DFT (r2SCAN) run on tetragonal Rh2PdCu9 [P4/mmm, #123], Ni_{Cu} center (site 3 of 4), 1 in every 36 substituted finished: lattice parameter a = 3.648 angstrom, c-axis length = 11.00 angstrom, average distance from the impurity site to the 12 nearest atoms = 2.568 angstrom, per-atom volume change ΔV/V0 = -0.181 %
DFT (r2SCAN) run on rhombohedral Ga2AlAs3 [R3, #146], Ge_{Al} center (site 1 of 2), 1 in every 8 substituted (remark: doubtful) finished: total spin magnetic moment of the cell = 0.250 μB, maximum local spin moment = 0.033 μB
DFT (r2SCAN) run on tetragonal VMoFe2 [P4/mmm, #123] (remark: without LO-TO splitting) finished: highest-frequency Γ mode without LO–TO splitting = 312 cm-1
r2SCAN+rVV10 run on β-Mn3Al9Si, Cr_{Mn} center, 1 in every 6 substituted finished: substitution energy E_sub = 0.5 eV
DFT (r2SCAN) run on BaPd3Ge [Imma], neutral Ge vacancy, 30-atom cell finished: density of states within about 0.4 eV of the Fermi energy = 0.357 states/eV per atom
DFT (PBEsol) run on rhombohedral Sr2AgO2Br [R-3m, #166], (11-20)-oriented surface, d_slab = 4.0 Å finished: surface energy = 0.6 J/m²
EV93 run on ScAl2Si2 [P-3m1], (0001) surface, 12.3 Å film finished: computed band-gap energy = 0.0 eV
HSE12s run on cubic CaLaCuGa [F-43m, #216], (110)-oriented surface, d_slab = 10.2 Å finished: electron work function = 3.0 eV
hybrid DFT (HSE06) run on hexagonal SrIn5 [P6/mmm, #191], (10-10)-oriented surface, d_slab = 17.9 Å finished: electron work function = 4.0 eV
BEEF-vdW run on Au5Zn2Ga2, slab cut parallel to the (001) plane, thickness: approx. 10 Å, indexing: ordered cell, substitution: Pt for outermost Au finished: density of states within about 0.2 eV of the Fermi energy = 0.254 states/eV per atom
r2SCAN+rVV10 run on tetragonal HfZr2Zn3 [P4/mmm, #123], (110)-oriented surface, d_slab = 11.6 Å finished: electron work function = 4.2 eV
vdW-DF2 run on trigonal Li2IrI6 [P-31m, #162] finished: density of states within about 0.4 eV of the Fermi energy = 0.897 states/eV per atom
v2-sregTM run on orthorhombic Ca3Al2Si2 [Immm, #71], (010)-oriented surface, d_slab = 11.1 Å finished: electron work function = 3.5 eV
hybrid DFT (HSE06) run on rhombohedral NaCd4As3 [R-3m, #166], Hg_{Cd} center (3-fold site), 1 in every 16 substituted finished: density of states within about 0.4 eV of the Fermi energy = 0.040 states/eV per atom
TASK run on rhombohedral LiNbO2 [R3m, #160], (11-20)-oriented surface, d_slab = 10.1 Å finished: ionisation energy = 2.6 eV
DFT (PBEsol) run on orthorhombic PtZn3 [Pmmn, #59] finished: density of states within about 0.2 eV of the Fermi energy = 0.278 states/eV per atom, VRH shear modulus G = 47.85 GPa, VRH Young's modulus = 129.2 GPa, νH = 0.351, polycrystalline longitudinal elastic wave velocity vl = 4.208 km/s, vt (polycrystal) = 2.018 km/s
PET-OMat-S (machine-learned potential) run on trigonal InAl3As3Sb [P3m1, #156], neutral As_{In} center, 32-atom supercell, referenced to the pure elements finished: defect formation enthalpy ΔHf = 1.3 eV
DFT (PBEsol) run on orthorhombic La3Pd2Au3 [Cmcm, #63], (010)-oriented surface, d_slab = 10.5 Å finished: surface energy = 1.0 J/m²
MACE-MPA-0 (machine-learned potential) run on monoclinic Fe5O8 [C2/m, #12] finished: incompressibility = 149 GPa
rVV10 run on trigonal Pt3TeS2Se3 [P3m1, #156], neutral V_{Se} center (site 3 of 3), 36-atom simulation cell finished: density of states within about 0.4 eV of the Fermi energy = 0.350 states/eV per atom
DFT (r2SCAN) run on cubic IrCoGe2 [Fm-3m, #225], In_{Ge} center, 1 in every 16 substituted finished: density of states within about 0.4 eV of the Fermi energy = 0.319 states/eV per atom, spin polarisation of the electronic states near the Fermi level = 18.70 %, total spin magnetic moment of the cell = 13.62 μB, maximum local spin moment = 1.533 μB
DFT (LDA) run on monoclinic ZrS3 [P2_1/m, #11], Zn_{S} center (site 2 of 3), 1 in every 36 substituted (remark: doubtful: it includes the strain energy of another functional's geometry) finished: substitution energy E_sub = 0.3 eV
rSCAN run on Mn2Cr3AlSe8 [R-3m], neutral Mn vacancy, 28-atom cell finished: total spin magnetic moment of the cell = 31 μB, maximum local spin moment = 4.267 μB
DFT (r2SCAN) run on cubic CrMnIrSi [F-43m, #216] (remark: doubtful: it includes the strain energy of another functional's geometry) finished: E_form = -0.5 eV per atom
DFT (r2SCAN) run on monoclinic Ag2Cu3NiSn2 [Pm, #6], neutral V_{Ni} center, 32-atom simulation cell finished: density of states within about 0.4 eV of the Fermi energy = 0.348 states/eV per atom
DFT (PBEsol) run on CsGeBiBr6 [P312], (11-20) surface, 3.6 Å film finished: surface energy = 0.1 J/m²
PET-MAD-S 1.6 (machine-learned potential) run on monoclinic YCuSe2 [P2_1/c, #14], Sr_{Y} center, 1 in every 8 substituted finished: substitution energy E_sub = 0.8 eV
TASK run on CsPo [P63/mmc], (11-20) surface, 6.2 Å film finished: computed band-gap energy = 0.0 eV
r2SCAN+SOC run on rhombohedral SrCa2Zn2Ga2 [R-3m, #166] (remark: doubtful: it includes the strain energy of another functional's geometry) finished: E_form = -0.4 eV per atom
DFT (LDA) run on rhombohedral Y2SnN [R-3m, #166] finished: density of states within about 0.2 eV of the Fermi energy = 0.284 states/eV per atom, Fermi velocity averaged over the Fermi surface = 5.930 10⁵ m/s
hybrid DFT (HSE06) run on triclinic La8Ru3Pt2 [P-1, #2] finished: density of states within about 0.4 eV of the Fermi energy = 0.527 states/eV per atom
vdW-DF-cx run on orthorhombic Ba2ZnSi3 [Fmmm, #69] finished: density of states within about 0.4 eV of the Fermi energy = 0.424 states/eV per atom